formula; space group; case; functional; remark; result; experimental value
BiSbSe2Te; R3m; 2D form, 3 monolayers; PBE+D3(BJ); -; ionization potential 5.25 eV; -
Cr3S4-type FeS4Ti2(001) surface; C2/m; film thickness 15.8 Å; DFT (PBE); -; magnetization M 0.35 μ_B/atom; -
NaCl-type lithium iodide(110) surface; -; film thickness 10.5 Å; DFT (PBEsol); -; electron affinity χ 2.10 eV; LiI (Fm-3m): electron affinity = 1.4 eV
α-gallium sesquioxide(0001) surface; R-3c; film thickness 13.4 Å; DFT (PBE); -; electron affinity χ 4.19 eV; Ga2O3 (β): electron affinity = 4 eV (bulk)
GeO8Zr3; I-42m; neutral Zr vacancy (VZr) (4-fold site), 24-atom supercell; mBJ; -; "cell spin magnetic moment 4 μ_B; largest local magnetic moment (spin contribution) 0.765 μ_B"; -
BaP2Zn2(100) surface; I4/mmm; film thickness 4.0 Å; AM05; doubtful: it includes the strain energy of another functional's geometry; surface energy 0.81 J m⁻²; -
diamond-cubic Ge; Fd-3m; -; AM05; -; incompressibility 66 GPa; bulk modulus = 76 GPa (isotropic aggregate from single-crystal elastic data)
AlCoNbRu(110) surface; P4mm; film thickness 8.7 Å; PW91; doubtful: it includes the strain energy of another functional's geometry; surface energy 1.67 J m⁻²; -
SbNiO3; R3; F substituting for O (site 2 of 2), 1 in 24; DFT (PBE); -; theoretical highest occupied to lowest unoccupied eigenvalue gap 0.054 eV; -
Al3N2P; P3m1; -; PET-OMat-S (machine-learned potential); -; incompressibility 129 GPa; -
La3BiSc2Al2O12; P-4; -; DFT (PBEsol); doubtful; directional harmonic mean hole mass ⟨1/mh*⟩⁻¹ 1.069 m_0; -
ordered Na0.5K0.5Cl; P4/mmm; -; RPBE; -; theoretical band gap 4.72 eV; -
zinc-blende AlP; F-43m; -; HSE06 hybrid DFT; -; theoretical band gap 2.36 eV; band gap = 2.45 eV (300 K)
WMoTe4; Cm; sheet, 3 layers; PBE+D3(BJ); -; theoretical band gap 0.82 eV; -
wurtzite Si0.5Ge0.5(10-10) surface; P63mc; H-terminated 16.9 Å slab; GLLB-SC; -; theoretical Eg^dir 1.058 eV; -
GaSc3O6; R-3; neutral Sc vacancy (site 2 of 2), 40-atom cell; r2SCAN+rVV10; -; "theoretical widest DOS gap near the Fermi level EF 3.778 eV; theoretical highest occupied to lowest unoccupied eigenvalue gap 0.591 eV"; -
vacancy-ordered double perovskite cesium chlorostannate; Fm-3m; -; r2SCAN meta-GGA; -; a 10.48 Å; a = 10.35 Å (K2PtCl6 type)
Cu2GeSe4(101) surface; I-42m; film thickness 14.3 Å; DFT (PBEsol); -; work function 5.41 eV; -
ordered Ga0.4In0.6As; Cm; neutral Ga vacancy (VGa) (site 2 of 2), 40-atom supercell; DFT-LDA; -; theoretical highest occupied to lowest unoccupied eigenvalue gap 0.000 eV; -
Be5Zr; P6/mmm; neutral interstitial B (B_{i}), 54-atom supercell; r2SCAN meta-GGA; -; electronic density of states near the Fermi level (within about 0.4 eV) 0.242 states/eV per atom; -
CN3Nb2W2; Pm; neutral N vacancy (VN) (site 1 of 3), 24-atom cell, chemical potentials of the pure elements; PET-MAD-S 1.6 (machine-learned potential); -; formation energy 2.05 eV; -
S2SeZn3(100) surface; Imm2; film thickness 7.7 Å; DFT (PBEsol); -; "nearest-neighbor distance averaged over all atoms 2.291 Å; z_max − z_min of the slab's atomic positions 6.334 Å; shortest interatomic contact 2.251 Å"; -
CrO4Ti(100) surface; Pmn21; film thickness 8.7 Å; DFT (PBEsol); -; largest local magnetic moment (spin contribution) 2.017 μ_B; -
α-tin(II) oxide; -; 2D form, 3 monolayers; PBE+D3; -; electron affinity χ 3.58 eV; SnO (P4/nmm): electron affinity = 3.8 eV (printed film about 4 nm thick, UPS)
lead zirconate titanate 50/50; Amm2; -; DFT (PBE); -; formation enthalpy -2.38 eV atom⁻¹; -
Fe2CoNi2; I4/mmm; -; MACE-MPA-0 (machine-learned potential); -; incompressibility 160 GPa; -
GeNiPtSi; P4mm; -; PET-OMat-S (machine-learned potential); without LO-TO splitting; highest Γ-point phonon frequency 289 1/cm; -
MoN2Ti; P-3m1; -; PET-OMat-S (machine-learned potential); -; volume per atom 9.9 Å^3/atom; -
CoFe(100) surface; Cmmm; film thickness 9.9 Å; r2SCAN meta-GGA; -; work function 3.76 eV; -
InNaSe2(11-20) surface; R-3m; film thickness 6.0 Å; DFT (PBEsol); -; surface energy 0.49 J m⁻²; -
InN2Y(110) surface; P4/mmm; film thickness 7.2 Å; DFT (PBEsol); -; work function 3.83 eV; -
AsO8PSc2; I-4m2; -; DFT (PBE); -; formation enthalpy -2.54 eV atom⁻¹; -